Simulation summary

Compound; Case; Theory; Maximum attractive force on the departing C atom [eV/Å]; Vertical distance risen by C at the point of strongest force [Å]; Polar angle of the outgoing velocity as the C comes free [deg]; Parallel kinetic energy E_∥ of C on clearing the surface [eV]; Lattice kinetic energy as the departing C atom clears the slab [eV]; max. displacement in the slab as the C gets clear [Å]
bare WC(0001), ending in W; recoil ejection of C from the surface, C sitting 1.35 Å below the top atom, 6-fold coordinated to substrate W, one run after a 12.58 eV kick straight out along the normal, lateral cell area 0.88 nm², 0 K; r2SCAN molecular dynamics; 9.04; 0.80; 5; 0.00; 0.28; 0.40